Calculations on a sheet of bismuth oxide iodide (+1% uniaxial strain along a shortest lattice vector) with LDA yield an ionization energy of 6.41 eV.

With vdW-DF-cx, we obtain for a sheet of ordered W0.5Mo0.5S2 an ionization energy of 5.87 eV.

With LDA, we obtain for a sheet of Al6Se5S an ionization energy of 6.00 eV.

Calculations on a sheet of TaRhS4 with rSCAN yield an ionization energy of 6.14 eV.

With PBE, we obtain for a sheet of Bi3SbTe6 (+2% biaxial strain in its plane) an ionization energy of 5.31 eV.

Calculations on a sheet of germanium monosulfide with HSE06@PBE yield an ionization energy of 5.57 eV.

Calculations on a sheet of InGa5Te6 (+2.4% biaxial strain in its plane) with PBEsol yield an ionization energy of 5.18 eV.

With HSE06@PBE, we obtain for a sheet of Ga2TeSe (+2% uniaxial strain along a shortest lattice vector, other dimensions held) (remark: doubtful) an ionization energy of 6.03 eV.

Calculations on a sheet of BiSbS3 (on the lattice of BiSbSe3) with HSE06@PBE (remark: doubtful) yield an ionization energy of 6.66 eV.

With PBEsol+D3(BJ), we obtain for a sheet of In3Al2GaSe6 (+1.5% biaxial strain in its plane) (remark: doubtful) an ionization energy of 5.94 eV.

With PBEsol, we obtain for a sheet of Bi2Te2Se (+2.4% biaxial strain in its plane) an ionization energy of 5.60 eV.

Calculations on a sheet of Zr2PtS3Se3 with PBE yield an ionization energy of 5.62 eV.

With PBEsol, we obtain for a sheet of GST124 (+1% uniaxial strain in its plane, at right angles to a shortest lattice vector, other dimensions held) (remark: doubtful) an ionization energy of 4.55 eV.

Calculations on a sheet of ordered In0.5Ga0.5S0.5Se0.5 with HSEsol (remark: doubtful) yield an ionization energy of 6.48 eV.

With PW91, we obtain for a sheet of copper aluminum telluride (+1.5% uniaxial strain in its plane, at right angles to a shortest lattice vector) an ionization energy of 4.55 eV.

With PBEsol, we obtain for a sheet of Ge2SSe (on the lattice of Sn2SSe) an ionization energy of 5.27 eV.